| crystal | symmetry | system | functional | remark | result |
|---|---|---|---|---|---|
| RhNiCu4 | P4/mmm | - | PBEsol | - | density of states N(E) averaged over approximately EF ± 0.4 eV 0.923 states/eV per atom |
| In4Pt3 | R-3m | neutral interstitial platinum (Pt(i)), in the indium-rich limit, using a cell of 28 atoms | PBEsol | - | formation enthalpy 0.89 eV |
| Y4SiSb2 | I-42d | - | r²SCAN | - | a-axis length 8.975 Å; lattice constant c 9.273 Å |
| Ti2CrPt9 | P4/mmm | W substituting for Cr, 1 in 4 | PBEsol | - | density of states N(E) averaged over approximately EF ± 0.4 eV 0.665 states/eV per atom; spin polarisation in the vicinity of the Fermi level 38.74 %; maximum site-projected spin moment 3.304 μB |
| AlWTaTi | P4mm | (110) slab, 6.9 Å thick layer | HSE06 | - | work function 4.78 eV |
| C54 Al2Ru | - | lead atom occupying a ruthenium lattice site (Pb(Ru)), 1-in-8 replacement | r²SCAN | - | a-axis length 4.726 Å; unit-cell edge length b 8.139 Å; lattice constant c 9.071 Å; average bond length at the dopant site (10 nearest neighbors) 2.807 Å; volumetric strain based on volume per atom 5.775 % |
| CoFe8 | I4/mmm | - | MEAM (force field) | - | V/N 11.7 Å³ per atom |
| CrLiCs2Br6 | P-3m1 | (10-10) slab, 12.9 Å thick layer | r²SCAN | - | E_vac − E_CBM 3.64 eV |
| Ca2ZnGa6 | C2/m | (110) surface, 20.1 Å film | PBEsol | - | surface formation energy 0.89 J/m² |
| HfCuInSe3 | Cmcm | neutral copper on the hafnium site (Cu(Hf)), relative to the pure elements, supercell of 36 atoms | SevenNet-0 (machine-learned potential) | - | formation enthalpy 3.96 eV |
| anti-K2NiF4-type K4OBr2 | - | (100) slab, 12.8 Å thick layer | PBEsol+D3 | - | theoretical direct band gap 1.049 eV |
| CdCa2AsSb | Cmc21 | - | HSEsol | - | CBM effective mass 0.14 m₀ |
| LaVN2 | P3121 | - | LDA | - | theoretical energy band gap 0.00 eV |
| calcium hexafluorotitanate | Fm-3m | (001) slab, 4.1 Å thick layer | HSE06 | - | E_vac − E_CBM 3.70 eV |
| TiCa2GeO6 | I4/m | - | PBEsol | - | CBM effective mass 0.76 m₀ |
| Na2H4AlO4Cl | P4/nmm | neutral vacant aluminum site (Vac(Al)), supercell size: 48 atoms | HSE06 | doubtful | theoretical maximum bandgap in the neighbourhood of the Fermi energy 2.858 eV |
| ScYAs | P4/nmm | - | PET-MAD-S 1.6 (machine-learned potential) | - | bulk modulus B 77 GPa |
| RuMn5Nb6 | Immm | neutral vacant manganese site (Vac(Mn)) (site 1 of 3), supercell size: 24 atoms | r²SCAN | - | density of states N(E) averaged over approximately EF ± 0.4 eV 0.454 states/eV per atom |
| Fe4NbZr3P4 | Pm | - | PBEsol | - | density of states N(E) averaged over approximately EF ± 0.4 eV 0.684 states/eV per atom; Hill-averaged shear modulus GH 136.2 GPa; E_Hill 341.2 GPa; ω_max(Γ) of the simulation cell 434.7 1/cm; mixing energy relative to ZrFeP and NbFeP in the Pnma structure 2.962 meV atom⁻¹; Poisson's ratio νH in the Hill approximation 0.252 |
| Ni2Rh7 | P-31m | (10-10) slab, 7.9 Å thick layer | r²SCAN | - | surface formation energy 2.41 J/m² |
| tetragonal tungsten trioxide | P4/ncc | bismuth atom occupying a tungsten lattice site (Bi(W)), 1-in-8 replacement | LDA | doubtful: it includes the strain energy of another functional's geometry | substitution energy 9.04 eV |
| TlGeSbBr6 | P312 | (11-20) slab, 3.6 Å thick layer | PBEsol | - | E_vac − E_CBM 4.22 eV |
| CoMoAs2 | P63/mmc | - | PBEsol | - | bulk modulus B 195 GPa |
| Pd9WMg2 | P4/mmm | - | AM05 | - | density of states N(E) averaged over approximately EF ± 0.4 eV 0.681 states/eV per atom |
| CrPdO4 | I41md | (110) slab, 6.7 Å thick layer | MGGAC | - | E_vac − E_CBM 6.67 eV |
| ZrSn2SSe5 | Cm | neutral S-on-Sn antisite (next to 2 S and 4 Se), 27-atom cell | revM06 | - | theoretical maximum bandgap in the neighbourhood of the Fermi energy 2.700 eV; theoretical electronic gap between occupied and empty levels 2.700 eV |
| TaNa2CsS4 | I-42m | cadmium atom occupying a sodium lattice site (Cd(Na)), 1-in-8 replacement | r²SCAN | - | theoretical maximum bandgap in the neighbourhood of the Fermi energy 2.229 eV; theoretical electronic gap between occupied and empty levels 0.105 eV |
| HfCaSr5O8 | Immm | - | PBEsol | - | static dielectric constant ε0 15.4 |
| Cs2LiBiCl6 | Fm-3m | La substituting for Bi, 1 in 4 | r2SCAN0 | - | theoretical maximum bandgap in the neighbourhood of the Fermi energy 5.667 eV; theoretical electronic gap between occupied and empty levels 5.667 eV |
| Ni2Co4Ru | I4mm | (100) slab, 5.0 Å thick layer | r²SCAN | doubtful: the cells may differ in a second way, such as a distortion that only some of them made, so their differences needn't come from the stated change | net spin moment 1.44 μ_B/atom |
| Bi2LuO4At | P4/mmm | lead atom occupying a bismuth lattice site (Pb(Bi)), 1-in-8 replacement | BLYP | doubtful: it includes the strain energy of another functional's geometry | substitution energy -0.04 eV |
| NiPtCoFe | R3m | - | PBEsol+DMFT | - | theoretical energy band gap 0.00 eV |